DFT results

With PBE, we obtain for Ti2AlN (P63/mmc) (-1% biaxial strain in the (10-10) plane) a density of states within about 0.2 eV of the Fermi energy of 0.459 states/eV per atom.

With PET-OMAD-S (machine-learned potential), we obtain for SrPbTi<sub>2</sub>O<sub>6</sub> (P4/mmm) (ordered, space group P4/mmm, 67% unlike pairs) a volume per atom of 11.9 Å³/atom.

With LDA, we obtain for TaMoC<sub>2</sub> (P-3m1) a formation energy per atom of -0.11 eV per atom.

With PBE, we obtain for Zn<sub>2</sub>SnGeO<sub>6</sub> (R3) (+1.5% (0001) biaxial strain, out-of-plane dimension fixed) (remark: doubtful) a directionally averaged hole effective mass (harmonic mean) of 2.833 m₀.